First-principles data

calcium lead tin telluride (CaPb2SnTe4) (P2/m), neutral Sn-on-Te antisite (Sn_Te) (next to 1 Ca, 3 Pb and 2 Sn), simulation box of 32 atoms
functional: LDA
remark: doubtful
total magnetization of the cell: 0.288 μB
largest atomic spin magnetic moment: 0.096 μB

Fr2SiCl6 (Fm-3m), neutral Fr vacancy, 36-atom cell
functional: SCAN+rVV10
total magnetization of the cell: 0.997 μB
largest atomic spin magnetic moment: 0.040 μB

iron phosphate (FePO4) (C2), Si substitutional on P (Si_P), 1/4 substitution
functional: r²SCAN
remark: doubtful
total magnetization of the cell: 0.005 μB
largest atomic spin magnetic moment: 4.036 μB

ordered Mg0.75Cd0.25Te (P-4m2), Sb substitutional on Te (Sb_Te) (next to 2 Cd and 2 Mg), 1/16 substitution
functional: r2SCAN+D3(BJ)
remark: doubtful
total magnetization of the cell: 0.333 μB
largest atomic spin magnetic moment: 0.108 μB